DFT results

a-Si3N4 with 4.3 NH2/nm² and 4.3 NH/nm², reaction N-H* + B2H6 → N-B2H5* + H2, 1.16 nm² surface unit cell, gas-phase pressure of 10 Pa | transition-state theory on optB88-vdW//r2SCAN+rVV10 (remark: r2SCAN+rVV10 missed its lab check on sticking probabilities; a higher saddle may lie on the way; its edge-sharing tetrahedra may be unusually reactive; one patch of a glass that a learned potential made; other bonds change too; the saddle may be that of another motion; the slab has a lower form; with estimated vibrations) | log10(r_net / s⁻¹) per site at 150 °C, competing reactions neglected: -15.9 | log10(r_net / s⁻¹) per site at 250 °C, competing reactions neglected: -12.6 | log10(r_net / s⁻¹) per site at 350 °C, competing reactions neglected: -10.4 | log10(r_net / s⁻¹) per site at 450 °C, competing reactions neglected: -8.8
t-phase HfO2 (space group P42/nmc) with 6.25 cation% Ce, in-plane lattice fixed to the polar phase's (111) plane at +3% biaxial strain, most stable orientation of this phase, one Hf30Ce2O64 special quasirandom structure | LDA (remark: not checked against measurements; the tetragonal cell is distorted, and is tetragonal only on average) | calculated band gap (counting any defect levels): 2.17 eV
CH/Al3Sc(111), Al/Sc-terminated surface, lateral cell area: 1.16 nm² | rev-vdW-DF2 (remark: not checked against measurements; the surface itself rearranges; lies above a mixture of thinner and denser layers in rev-vdW-DF2) | average formation energy per adsorbate with respect to CH4 and H2 gases, 6.9 adsorbates/nm²: 1.21 eV
wet-etch reaction in which HF in water breaks the Si-Si bond of silicon modeled as a SiH2F-SiH3 cluster, 3 additional explicit water molecules, 1 M etchant, associative mechanism | DLPNO-CCSD(T)/CBS//B3LYP-D4 plus ωB97M-V/SMD solvation (remark: this method missed its lab check) | ΔG(separated reactants → reactant complex) at 25 °C: 28.9 kJ mol⁻¹ | Gibbs free energy of the first transition state (Si-F bond formation) relative to the separated reactants at 25 °C: 39.1 kJ mol⁻¹ | G_rel of the intermediate (adduct, 25 °C, separated reactants as reference): 43.3 kJ mol⁻¹ | Gibbs free energy of TS2 (Si–Si cleavage and H transfer) relative to the separated reactants at 25 °C: 94.7 kJ mol⁻¹ | Gibbs free energy of the product complex relative to the separated reactants at 25 °C: -97.7 kJ mol⁻¹
2H-Se2W [P63/mmc], W-site Co | r2SCAN+rVV10 with HSE06 band edges (remark: less sure for a partly filled d or f shell; this method missed its lab check) | (1+/0) defect level above the top of the valence band: 0.12 eV | (1+/0) defect level below the bottom of the conduction band: 1.38 eV | (0/1-) defect level above the top of the valence band: 0.79 eV | (0/1-) defect level below the bottom of the conduction band: 0.71 eV | (1-/2-) defect level above the top of the valence band: 1.07 eV | (1-/2-) defect level below the bottom of the conduction band: 0.43 eV
sinoite (N2OSi2), Zn interstitial | DD-RSH-CAM (remark: a lower state may be missing; a charge may not be stable; the carriers may be the host's own; the host's gap may be too wide; this method missed its lab check) | (2-/4-) defect level above the top of the valence band: 7.87 eV | (2-/4-) defect level below the bottom of the conduction band: 0.24 eV
reaction Ru(EtCp)(dmpd)* + O* → Ru(dmpd)* + cyclo[C(CH2CH3)(O)CHCHCHCH]* on Ru(0001), dmpd: 2,4-dimethylpentadienyl | harmonic transition-state theory on rev-vdW-DF2 (remark: this method missed its lab check on barriers; an adsorbed state has a lower form, perhaps behind a barrier; a lower path, on which other bonds change too, may exist; a lower minimum lies just before the saddle; only an estimate, as no saddle converged) | 200 °C forward rate constant per site at unit coverages, log10(k/s⁻¹): -10.6 | 300 °C forward rate constant per site at unit coverages, log10(k/s⁻¹): -6.2 | 400 °C forward rate constant per site at unit coverages, log10(k/s⁻¹): -3.2
amorphous In-Ga-Zn oxide (In:Ga:Zn = 10:1:1), Ga atom (bonded to 5 O; 2.81 Å from the defect) at interstitial H (charge -1; as a hydroxyl; nearest metals In at 2.6 Å, Ga at 2.6 Å, Ga at 2.8 Å, In at 2.8 Å and In at 3.1 Å) | r2SCAN (remark: not checked against measurements; a learned potential made the glass; it may ionize in a larger cell; metals trap two of the electrons, and in HSE06 such forms are almost never as stable as charge +1; includes a lasting rearrangement of the glass; without the cell's charged background, about 0.2 eV higher per unit of positive charge; with the core hole its sign may differ) | ΔEB(Ga 1s, initial state) with respect to the pristine-film Ga average: 0.45 eV | defect-induced initial-state shift in the Ga 1s binding energy of the same atom: 0.21 eV